DFT results

Within r2SCAN+rVV10, Ba2NiO4Sr (C2/c, monoclinic) is found to have a maximum local spin moment of 1.368 μB and a mixing enthalpy with respect to R-3c Ba3NiO4 and R-3c Sr3NiO4 of 18.17 meV atom⁻¹.
Ba2CrO5SSb (I4mm, tetragonal) was studied in AM05, where its maximum local spin moment equals 2.822 μB.
Co4S3OCl4 (P3m1) (on the lattice of Ir4S3OCl4) was studied in BEEF-vdW (remark: doubtful: it relaxed to a cell whose proportions differ from the given one's by over 8%), where its maximum local spin moment equals 0.017 μB.
Within MS-B86bl, MnTiF6 (Fm-3m) (+2% uniaxial strain along [111], other dimensions held) is found to have a maximum local spin moment of 4.635 μB, an E_strained − E_unstrained of 1.256 meV atom⁻¹ and a tension-positive uniaxial stress of 1.780 GPa.
CuIO6Sr (P312, trigonal) (uniaxial strain ∥ [1-100]: +1.5%) was studied in AM05, where its maximum local spin moment equals 0.000 μB.
Within MS-PBEl, CdMnTe2 (P-4m2, tetragonal) is found to have a maximum local spin moment of 4.426 μB and a mixing enthalpy with respect to F-43m CdTe and F-43m MnTe of -11.59 meV atom⁻¹.
Ba2Er2O5 (C2/m, monoclinic) was studied in DFT (r2SCAN), where its maximum local spin moment equals 2.926 μB.
Within rev-vdW-DF2, Cs2CuF6K (Fm-3m, cubic) is found to have a maximum local spin moment of 1.074 μB.
Within hybrid DFT (HSE06), Mg2NiO3 (Immm, orthorhombic) is found to have a maximum local spin moment of 1.717 μB.
Within TPSS, VTe2 (P-6m2) is found to have a maximum local spin moment of 1.009 μB.
MnTe (Cmc21, orthorhombic) was studied in hybrid DFT (HSE06), where its maximum local spin moment equals 4.617 μB. Experiment gives MnTe (NiAs type, P63/mmc) an ordered moment of 5 μB (for Mn).
Within PBEsol+SOC, FrRuF6 (R-3) is found to have a maximum local spin moment of 2.055 μB and a max. abs. orbital moment on a single atom of 0.036 μB.